Computed values

## Ag1 Br6 Na1 V1 (C2, No. 5)
r²SCAN+U+rVV10 results
electron mass (at 22° from the normal to the ab plane): 1.1 m_e
electron mass (along b): 2.5 m_e
electron mass (at 18° from [10−1]): 12 m_e

## MnHfCl6 (R-3)
r²SCAN+U+rVV10 results
electron mass (in the ab plane): 2.3 m_e
electron mass (along c): 4.9 m_e

## Cr1 F8 H2 K2 (P2₁/c, No. 14)
r²SCAN+U results
electron mass (along a): 13 m_e

## C10H9NO2Se (P-1)
r²SCAN+rVV10 results
electron mass (at 10° from [1−10]): 6.2 m_e
electron mass (at 22° from [111]): 11 m_e
electron mass (at 17° from the normal to the ab plane): 25 m_e

## Pm6IrO12 (R-3)
r²SCAN results
electron mass (in the ab plane): 27 m_e
electron mass (along c): 33 m_e

## Cu1 F1 Ra1 S1 (P4/nmm, No. 129)
r²SCAN results
electron mass (in the ab plane): 0.34 m_e
electron mass (along c): 1.3 m_e

## Na1 O4 Pa1 Sr1 (Imma, No. 74)
r²SCAN results
electron mass (along a): 3.3 m_e
electron mass (along c): 21 m_e
electron mass (along b): 23 m_e

## Sn2SeCl2 (R-3m)
r²SCAN+rVV10 results
electron mass (in the ab plane): 0.24 m_e
electron mass (along c): 1.5 m_e

## Na2TiSi4O11 (I4/m)
r²SCAN results
electron mass (along c): 0.88 m_e

## Ba2 F6 Mg1 (I4/mmm, No. 139)
r²SCAN results
electron mass (in the ab plane): 0.58 m_e
electron mass (along c): 0.98 m_e

## Bi1 Cr1 I6 (C2, No. 5)
r²SCAN+U+rVV10 results
electron mass (at 9° from [101]): 0.86 m_e
electron mass (along b): 2.9 m_e
electron mass (at 8° from [10−1]): 5.7 m_e

## KFePaO5 (C2/c)
r²SCAN+U results
electron mass (at 13° from a): 0.94 m_e
electron mass (along b): 0.98 m_e
electron mass (at 13° from the normal to the ab plane): 1.8 m_e